DFT results

Ni$_{3}$AuSn$_{2}$Sb (No. 8), (001) plane strained biaxially by +3%
functional: MACE-MPA-0 (machine-learned potential)
energy relative to the unstrained structure: 11.82 meV/atom
avg. in-plane stress (+ = tension): 3.469 GPa

Hf$_{3}$ZrO$_{8}$ (No. 115), (110) plane strained biaxially by -2%
functional: optB88-vdW
energy relative to the unstrained structure: 12.76 meV/atom
avg. in-plane stress (+ = tension): -9.483 GPa

Fe$_{3}$Al (No. 139), (001) plane strained biaxially by -1%
functional: EAM (force field)
energy relative to the unstrained structure: 1.685 meV/atom
avg. in-plane stress (+ = tension): -2.179 GPa

In6GaN7 (R3), +2.4% uniaxial strain along [1-100]
functional: DFT (PBEsol)
energy relative to the unstrained structure: 3.969 meV/atom
σ (uniaxial, tension positive): 3.672 GPa